Compound & Space group & Theory & Cohesive energy [eV/atom] & States at Fermi level [per eV per atom] \\
\hline
monoclinic Pd$_3$Ir$_5$Na$_4$B$_8$ & P2, No. 3 & r2SCAN & 5.40 & 0.229 \\